Computed values

- Ti-Mo compound TiMo₆ in Fmmm, (001)-oriented surface, 15.4 Å film: DFT-PBEsol work function 4.64 eV
- Hf5Ru6Sn in Immm, (001) surface, 13.6 Å film: DFT-PBEsol work function 4.47 eV
- lanthanum manganese titanium germanide (LaMnTiGe₂) in I4̄m2, (100)-oriented surface, 8.1 Å film: DFT-r2SCAN (remark: doubtful) work function 3.86 eV
- Fe4RhPd4 in I4/mmm, (100) surface, 7.9 Å film: DFT-r2SCAN work function 4.43 eV
- Mg2ScZn in I4/mmm, (100) surface, 6.8 Å film: DFT-PBEsol work function 3.72 eV
- Fe2Co2Al7 in C2/m, (010) surface, 7.4 Å film: DFT-r2SCAN (remark: doubtful) work function 4.04 eV
- vanadium metal, (111) film, about 8 Å thick, with Ti for the outermost V: rVV10+SOC work function 3.35 eV
- In₂Sb₂Se₃Te₃ in P1, sheet, 2 layers: DFT (LDA) (remark: doubtful) work function 5.32 eV
- Co3Ni2 in R-3m, (11-20) surface, 6.1 Å film: DFT-r2SCAN work function 4.45 eV
- Sr-Ca compound Sr₃Ca₅ in R3̄m, (112̄0)-oriented surface, 4.0 Å film: DFT-r2SCAN work function 2.69 eV
- yttrium ruthenium silicide (YRuSi) in Pnma, (010)-oriented surface, 4.3 Å film: DFT-PBEsol work function 3.35 eV
- TiAuZn2, (110) film, about 9 Å thick: vdW-DF2 work function 4.83 eV
- Zr-Fe-Ag compound Zr₄FeAg in P4/mcc, (110)-oriented surface, 9.2 Å film: AM05 work function 2.53 eV
- ScZrP2 in R-3m, (11-20) surface, 3.7 Å film: DFT-HSE06 work function 3.60 eV
- lanthanum oxide (LaO₃) in Cmcm, (001)-oriented surface, 6.2 Å film: DFT-HSE06 work function 4.06 eV
- Sr-Ag compound Sr₂Ag in I4/mcm, (101)-oriented surface, 13.2 Å film: DFT-HSE06 work function 2.55 eV